Computed values

cubic Al2FePt in Fm-3m, cubic
functional: r2SCAN
formation energy: -0.7 eV/atom

triclinic Fe9Sn in P-1, triclinic
functional: r2SCAN
atomic volume: 13 A^3/atom

rhombohedral CrO6OsTc in R3, rhombohedral
functional: r2SCAN+U
mass density: 7.14 g cm⁻³

triclinic IrSe3 (iridium triselenide) in P-1, triclinic, spin polarisation off
functional: r2SCAN+rVV10
formation energy: -0.3 eV/atom

monoclinic IrO6RuTe in P2_1, monoclinic
functional: r2SCAN+rVV10
net spin moment: 0.0 μB/atom

trigonal B3Y7 in P3, trigonal
functional: r2SCAN
remark: the magnetic order is undecided
maximum local moment m_max: 0.35 μB
Js: 0.01 T
spin polarization ratio at the Fermi energy (absolute value): 1 %
lowest energy among non-FM spin configurations, referenced to FM: -6 meV per magnetic atom

orthorhombic BBe4LiN4 in Pmmn, orthorhombic
functional: r2SCAN
mass density: 2.72 g cm⁻³
decomposition energy ΔEd (compound minus competing phases): 188 meV atom⁻¹
cohesive energy Ec: 5.21 eV/atom

orthorhombic Bi2O3 (bismuth sesquioxide) in Pnma, orthorhombic
functional: HSE06
computed Eg: 2.0 eV
observed: Bi2O3 (α, monoclinic, P21/c): band gap = 2.85 eV

VSn2 in Fddd
functional: PBEsol
net spin moment: 0.0 μB/atom

orthorhombic Ge3Mn3TaTi2 in Amm2, orthorhombic
functional: PBEsol
remark: the magnetic order is undecided
net spin moment: 0.0 μB/atom

orthorhombic B3Fe5Mn in Cmcm, orthorhombic
functional: r2SCAN
decomposition energy ΔEd (compound minus competing phases): 23 meV atom⁻¹
density of states at the Fermi level: 0.36 per eV per atom

trigonal BH3HgTe in P3_1, trigonal
functional: HSE06 with spin-orbit coupling
computed Eg: 3.0 eV

monoclinic CoGe (cobalt monogermanide) in C2/m, monoclinic
functional: r2SCAN
atomic volume: 14 A^3/atom

rhombohedral CsO3Sb in R-3, rhombohedral
functional: r2SCAN
atomic volume: 20 A^3/atom

CdMn2UO6 in R3, temperature: 300
functional: Boltzmann equation in the hybrid HSE06
remark: without scattering by spins
direction-averaged lattice thermal conductivity κ_lat at 300 K from the HSE06 phonon BTE: 2.13 W/m-K
lattice thermal conductivity along the least conductive direction at 300 K (BTE, HSE06): 2.09 W/m-K
ratio of maximum to minimum directional lattice thermal conductivity at 300 K from the Boltzmann transport equation with HSE06: 1.03

orthorhombic Co2MnO3 in Imm2, orthorhombic, start: HSE06
functional: spin-polarised G0W0@HSE06 (with r2SCAN+U's spin-orbit coupling added)
HSE06+G0W0 band gap with spin-orbit coupling: 2.20 eV
energy separation between spin-up and spin-down conduction band minima from one-shot GW on HSE06 with spin-orbit interaction: 0.00 eV
separation between the CBM and the lowest empty d state in spin-orbit-corrected one-shot GW starting from HSE06: 1.63 eV

monoclinic ordered Sc0.2In0.8N in Pm, monoclinic
functional: r2SCAN
mass density: 6.48 g cm⁻³
decomposition energy ΔEd (compound minus competing phases): 79 meV atom⁻¹
cohesive energy Ec: 4.19 eV/atom
density of states at the Fermi level: 0.01 per eV per atom

trigonal CuPSn in P3m1, trigonal
functional: r2SCAN+rVV10
formation energy: 0.0 eV/atom

orthorhombic Cu2In2O5 in Pna2_1, orthorhombic
functional: r2SCAN+U
formation energy: -1.4 eV/atom

hexagonal NO2Ta2 in P-6, hexagonal
functional: r2SCAN
formation energy: -2.2 eV/atom

tetragonal ZnMn2O4 (zinc manganese oxide) in I4_1/amd, tetragonal
functional: a study of an altermagnet's splitting in HSE06 (with r2SCAN+U's k-mesh correction)
remark: from a coarse k-mesh
HSE06-calculated average altermagnetic (AM) splitting of opposite-spin bands: 0.079 eV

tetragonal Al2O6Se in P4_2/mnm, tetragonal
functional: HSE06
atomic volume: 9 A^3/atom

Si3BN5 in P-6
functional: r2SCAN
atomic volume: 10 A^3/atom

orthorhombic KMg2SbTe in Pnma, orthorhombic, light: 638, lifetime: 1, gap: HSE06, bands: semilocal
functional: AMSET (on r2SCAN's bands)
electron mobility (μe) of the cell's absorber: 38.4 cm² V⁻¹ s⁻¹
μp in the cell: 18.4 cm² V⁻¹ s⁻¹